Simulation summary

formula & symmetry & theory & calculated band-gap energy [eV] & experiment \\
\hline
anatase-type tin dioxide & - & DD-r²SCANH with spin-orbit coupling & 4.68 & SnO2 (P42/mnm): band gap = 3.7 eV (n-type) \\
LiSiB$_6$ & Cmce & HSE06 hybrid DFT & 2.35 & - \\
MnGe$_2$O$_6$ & P4$_2$/mnm & HSE06 hybrid DFT & 3.06 & - \\
In$_8$CuMo$_2$ & P4/mmm & r2SCAN meta-GGA & 0.00 & - \\
Zr3TiO8 & I-42m & r2SCAN meta-GGA & 3.88 & - \\
Ta$_6$Ba$_3$Si$_4$O$_{26}$ & P$\bar{6}$2m & HSE06 hybrid DFT & 4.65 & - \\
ScAlO$_3$ (scandium aluminate) & R3c & DD-r²SCANH & 7.87 & - \\
BaCoN & Pnma & HSE06 hybrid DFT & 0.70 & - \\
β-mercuric iodate & - & an optimally tuned hybrid with spin-orbit coupling & 4.48 & - \\
Sb$_2$TeSe$_2$ & R$\bar{3}$m & HSE06+D3 & 0.43 & - \\
AuBe$_4$Cu$_9$Si$_4$B$_2$S$_{20}$ & I$\bar{4}$ & HSE06 hybrid DFT & 2.95 & - \\
LuIr3Si7 & R-3c & r2SCAN meta-GGA & 0.00 & - \\